Simulation summary

DFT (r2SCAN) run on Ti at the coincidence heterointerface formed by Ta-terminated trigonal Ta2N(0001) and Cu(111), substitutional on Cu (3.2 Å from the interface plane, one solute per 0.72 nm²), 13:9 commensurate cells, misorientation 13.9°, Ta2N strains -1.2% and -1.2% (remark: not checked against measurements; an idealized interface, with no sites tried inside the Ta2N) finished: ΔE_seg (bulk Cu substitutional reference, negative = exothermic segregation) = -0.21 eV
DFT (r2SCAN) run on fcc Cu Σ9 (221)[1-10] symmetrical tilt grain boundary with Bi impurity, substitutional at a Cu site 2.2 Å from the GB plane, one solute per 0.77 nm² (remark: this method missed its lab check) finished: ΔE_seg (bulk Cu substitutional reference, negative = exothermic segregation) = -0.36 eV
DFT (PBEsol) run on Bi at the Cu/TiN coincidence phase boundary with (111) planes facing each other and N-terminated TiN, one impurity atom per 0.66 nm², near-coincidence match of 4:3 surface cells, in-plane rotation 30°, misfit accommodated by straining TiN -2.4% and -2.4% (remark: not checked against measurements; an idealized interface, with no sites tried inside the TiN) finished: E_seg at the most favorable segregation site, relative to a substitutional site in bulk Cu (negative if bound) = 0.10 eV
RPBE run on Sn at the coincidence interface of Cu(111) with Ta-terminated rock-salt TaN(111), one solute atom per 0.72 nm², matched at 13:9 surface cells, rotated by 13.9°, TaN strained by -2.3% and -2.3% (remark: not checked against measurements; an idealized interface, with no sites tried inside the TaN; the partner has distorted) finished: E_seg at the most favorable segregation site, relative to a substitutional site in bulk Cu (negative if bound) = -0.42 eV